compound	symmetry	case	method	result
Mg4CuO5	I4/mmm	(110) face, 4.2 Å thick layer	HSEsol	calculated band gap 2.2 eV
Ni6SiS2	I4mm	(100) face, 3.5 Å thick layer	r²SCAN	average DOS within approximately ±0.2 eV of the Fermi level 1.042 states/eV per atom